HSE06 hybrid DFT gives La₂NiZn (space group Amm2, #38) (+3% biaxial strain in the (001) plane) (remark: without LO-TO splitting) a highest zone-center phonon of 160 cm-1.

DFT (PBEsol) gives fergusonite YNbO4 (space group C2/c) (remark: without LO-TO splitting) a highest zone-center phonon of 799 cm-1. When it is measured, the highest zone-centre phonon is 832 cm⁻¹ (M fergusonite (monoclinic), Raman-active modes only, Raman spectroscopy).